Calculations on TiVP (Pmmn) with r2SCAN yield a theoretical band gap Eg of 0.0 eV.

With LDA+U+SOC, we obtain for CeSH (P6₃/mmc) a theoretical band gap Eg of 0.0 eV.

Calculations on RbCdBiF6 (P312) with HSE06 yield a theoretical band gap Eg of 6.0 eV.

Calculations on MoCo₃ (Pm3̄m) with PBEsol yield a theoretical band gap Eg of 0.0 eV.

Calculations on alpha-beryllium sulphate (pressure: 1.5 GPa) with AM05 yield a theoretical band gap Eg of 7.2 eV.

With rMGGAC, we obtain for CoGa₂ (P4/mmm) (+1% (110) biaxial strain) a theoretical band gap Eg of 0.0 eV.

Calculations on BaNi2Pb2O7 (I4/mmm) (on the lattice of BaNi2Sn2O7) with HSE06 (remark: doubtful) yield a theoretical band gap Eg of 0.9 eV.

With BEEF-vdW, we obtain for HfZrC (Pmn2₁) (lattice fixed to that of HfTiC) a theoretical band gap Eg of 0.0 eV.

With r2SCAN, we obtain for Hf₂Ti₂CN₃ (Pmmm) (lattice fixed to that of Hf₂Zr₂CN₃) a theoretical band gap Eg of 0.0 eV.

Calculations on TiPH (F4̄3m) with HSE06 yield a theoretical band gap Eg of 0.0 eV.

Calculations on GdScO₂ (R3̄m) with PBEsol+SOC yield a theoretical band gap Eg of 0.0 eV.

Calculations on ordered Ba₀.₅Sr₀.₅O₂ (Cmmm) (-1% (100) biaxial strain) with HSE06 yield a theoretical band gap Eg of 4.2 eV.